Calculated properties

Compound & Symmetry & Case & Method & Remark & Isotropic ¹³C hyperfine coupling a [MHz] & Axial ¹³C hyperfine coupling b (A∥ = a + 2b) [MHz] & Net spin on the atom (in its Voronoi cell) [electrons] \\
\hline
4H-carborundum & P6$_{3}$mc & C–Si complex (C$_{i}$–Si$_{C}$), 4H polytype, charge +1, spin 1/2, on the quasi-cubic site of C, about Cs symmetry, nucleus: C with 1 C at 1.43 Å and 3 Si at 1.80 to 1.91 Å, part of the defect and with the most spin & PBEsol on HSE06 geometries & this charge is never the stable one & 41.2 & 45.5 & 0.460 \\
diamond (carbon) & - & substitutional Fe dopant (FeC), charge -1, spin 1/2, about C3v symmetry, nucleus: C with 4 C at 1.49 to 1.55 Å, 2.64 Å from the atom with the most spin, mean of 3 alike & DD-PBE0 on HSE06 geometries & - & 16.8 & 1.85 & 0.019 \\